amorphous indium gallium oxide with an atomic In:Ga ratio of 1:2, O atom (neighbours Ga at 1.77 Å (which has 4 O), In at 2.13 Å (4 O), In at 2.14 Å (6 O); 2.95 Å from the defect) at an O vacancy (charge 0; the missing O was bonded to 3 Ga; nearest metals Ga at 1.5 Å, In at 2.2 Å, Ga at 2.8 Å, Ga at 2.9 Å and Ga at 3.4 Å) by LAK on r2SCAN geometries (remark: such values missed their lab check; a learned potential made the glass) → ¹⁷O quadrupolar coupling constant C_Q 4.06 MHz, EFG asymmetry parameter η 0.74
amorphous indium zinc oxide with an atomic In:Zn ratio of 2:1, O atom (bonded to 1 In and 3 Zn; 3.58 Å from the defect) at an O vacancy holding one H (charge +1; as H on metal; the missing O was bonded to 4 In and 1 Zn; nearest metals Zn at 2.1 Å, In at 2.3 Å, In at 2.3 Å, In at 2.5 Å and In at 2.7 Å) by LAK on r2SCAN geometries (remark: such values missed their lab check; a learned potential made the glass; the sign means little, as η is near 1) → ¹⁷O quadrupolar coupling constant C_Q 2.27 MHz
amorphous indium gallium oxide with an atomic In:Ga ratio of 1:5, O atom (bonded to 3 Ga; 3.75 Å from the defect) at interstitial H (charge +1; as a hydroxyl; nearest metals Ga at 2.5 Å, In at 2.6 Å, Ga at 2.6 Å, In at 2.6 Å and Ga at 2.7 Å) by r²SCAN (remark: such values missed their lab check; a learned potential made the glass) → ¹⁷O quadrupolar coupling constant C_Q 4.37 MHz, EFG asymmetry parameter η 0.64
amorphous Ga-Zn oxide (Ga:Zn = 2:1), O atom (bonded to 3 Ga; 3.26 Å from the defect) at interstitial H (charge -1; as a hydroxyl; nearest metals Ga at 2.4 Å, Ga at 2.6 Å, Ga at 2.8 Å, Ga at 2.9 Å and Ga at 3.1 Å) by r²SCAN (remark: such values missed their lab check; a learned potential made the glass; metals trap two of the electrons) → ¹⁷O quadrupolar coupling constant C_Q 5.03 MHz, EFG asymmetry parameter η 0.69
amorphous 1:3:2 indium-gallium-zinc oxide, O atom (bonded to 2 Ga and 1 Zn; 2.87 Å from the defect) at an O vacancy with one H 2.6 Å away (charge -1; as H on metal; the missing O was bonded to 1 Ga and 3 Zn; the metals nearest to the vacant site are Ga at 1.5 Å, Zn at 1.7 Å, Zn at 1.8 Å, Zn at 3.0 Å and Ga at 3.3 Å) by r²SCAN (remark: such values missed their lab check; a learned potential made the glass; metals trap two of the electrons, and in HSE06 such forms are almost never as stable as charge +1) → ¹⁷O quadrupolar coupling constant C_Q -4.03 MHz, EFG asymmetry parameter η 0.88
amorphous Ga2O3, O atom (bonded to 3 Ga; 2.59 Å from the defect) at interstitial H (charge -1; as H on metal; nearest metals Ga at 1.5 Å, Ga at 2.4 Å, Ga at 3.1 Å, Ga at 3.2 Å and Ga at 3.3 Å) by r²SCAN (remark: such values missed their lab check; a learned potential made the glass; usually not the lowest form at this charge) → ¹⁷O quadrupolar coupling constant C_Q 5.44 MHz, EFG asymmetry parameter η 0.74
amorphous 1:1:2 indium-gallium-zinc oxide, O atom (bonded to 1 In, 1 Ga and 2 Zn; 2.81 Å from the defect) at an O vacancy (charge 0; the missing O was bonded to 2 In, 1 Ga and 1 Zn; nearest metals Ga at 1.6 Å, In at 1.9 Å, Zn at 2.3 Å, In at 2.7 Å and Ga at 3.0 Å) by r²SCAN (remark: such values missed their lab check; a learned potential made the glass; includes a lasting rearrangement of the glass) → ¹⁷O quadrupolar coupling constant C_Q 2.14 MHz, EFG asymmetry parameter η 0.72
amorphous In-Ga-Zn oxide (In:Ga:Zn = 2:1:1), O atom (bonded to 3 In; 2.97 Å from the defect) at an O vacancy (charge +2; the missing O was bonded to 2 In, 1 Ga and 1 Zn; nearest metals In at 2.1 Å, Ga at 2.4 Å, In at 2.7 Å, Zn at 2.7 Å and In at 3.5 Å) by HSE06 on r2SCAN geometries (remark: such values missed their lab check; a learned potential made the glass) → ¹⁷O quadrupolar coupling constant C_Q 5.22 MHz
amorphous gallium zinc oxide with an atomic Ga:Zn ratio of 1:1, O atom (bonded to 1 Ga and 2 Zn; 2.47 Å from the defect) at an O vacancy holding one H (charge -1; as H on metal; the missing O was bonded to 2 Ga and 2 Zn; nearest metals Ga at 1.1 Å, Ga at 1.7 Å, Zn at 2.3 Å, Zn at 2.4 Å and Zn at 3.5 Å) by LAK on r2SCAN geometries (remark: such values missed their lab check; a learned potential made the glass; metals trap two of the electrons) → ¹⁷O quadrupolar coupling constant C_Q 4.10 MHz
amorphous 10:1:1 indium-gallium-zinc oxide, O atom (bonded to 3 In at 2.07 to 2.11 Å), defect-free, quenched sample 6 by r2SCAN with semicore states (remark: such values missed their lab check; a learned potential made the glass) → ¹⁷O quadrupolar coupling constant C_Q 3.20 MHz
amorphous gallium zinc oxide with an atomic Ga:Zn ratio of 1:5, O atom (bonded to 2 Ga and 1 Zn; 3.64 Å from the defect) at an O vacancy with one H 2.3 Å away (charge -1; as H on metal; the missing O was bonded to 2 Ga and 1 Zn; the metals nearest to the vacant site are Ga at 1.6 Å, Ga at 1.8 Å, Zn at 2.5 Å, Zn at 2.9 Å and Zn at 3.3 Å) by LAK on r2SCAN geometries (remark: such values missed their lab check; a learned potential made the glass; metals trap two of the electrons, and in HSE06 such forms are almost never as stable as charge +1) → ¹⁷O quadrupolar coupling constant C_Q 4.77 MHz
amorphous In-Zn oxide (In:Zn = 1:2), O atom (of a hydroxyl; neighbours Zn at 2.03 Å (which has 5 O), Zn at 2.05 Å (4 O), In at 2.26 Å (6 O); H at 0.969 Å; 0.97 Å from the defect) at interstitial H (charge +1; as a hydroxyl; nearest metals Zn at 2.4 Å, Zn at 2.4 Å, Zn at 2.5 Å, Zn at 2.6 Å and In at 2.8 Å) by r²SCAN (remark: such values missed their lab check; a learned potential made the glass) → ¹⁷O quadrupolar coupling constant C_Q -6.39 MHz, EFG asymmetry parameter η 0.32
amorphous In2O3, O atom (bonded to 3 In; to 4 In without the defect; 1.56 Å from the defect) at interstitial H (charge -1; as a hydroxyl; nearest metals In at 2.5 Å, In at 2.6 Å, In at 2.8 Å, In at 2.9 Å and In at 3.3 Å) by HSE06 on r2SCAN geometries (remark: such values missed their lab check; a learned potential made the glass; it may ionize in a larger cell; metals trap two of the electrons, and in HSE06 such forms are almost never as stable as charge +1) → ¹⁷O quadrupolar coupling constant C_Q 2.28 MHz
amorphous 2:1:3 indium-gallium-zinc oxide, O atom (bonded to 2 In and 2 Zn; 3.83 Å from the defect) at an O vacancy holding one H (charge -1; as H on metal; the missing O was bonded to 2 In and 2 Zn; nearest metals Zn at 1.5 Å, In at 1.7 Å, Zn at 2.1 Å, In at 2.5 Å and In at 3.5 Å) by LAK on r2SCAN geometries (remark: such values missed their lab check; a learned potential made the glass; it may ionize in a larger cell; metals trap two of the electrons, and in HSE06 such forms are almost never as stable as charge +1) → ¹⁷O quadrupolar coupling constant C_Q -2.16 MHz
amorphous In-Zn oxide (In:Zn = 5:1), O atom (bonded to 4 In; to 3 In without the defect; 2.74 Å from the defect) at interstitial H (charge -1; as H on metal; nearest metals In at 1.9 Å, In at 2.0 Å, In at 2.9 Å, In at 3.1 Å and In at 3.3 Å) by LAK on r2SCAN geometries (remark: such values missed their lab check; a learned potential made the glass; usually not the lowest form at this charge; includes a lasting rearrangement of the glass) → ¹⁷O quadrupolar coupling constant C_Q -2.44 MHz
amorphous In-Zn oxide (In:Zn = 1:5), O atom (bonded to 4 Zn; 2.67 Å from the defect) at interstitial H (charge -1; as a hydroxyl; nearest metals Zn at 2.4 Å, Zn at 2.4 Å, Zn at 2.4 Å, Zn at 2.6 Å and Zn at 2.7 Å) by LAK on r2SCAN geometries (remark: such values missed their lab check; a learned potential made the glass; metals trap two of the electrons, and in HSE06 such forms are almost never as stable as charge +1; includes a lasting rearrangement of the glass) → ¹⁷O quadrupolar coupling constant C_Q 0.74 MHz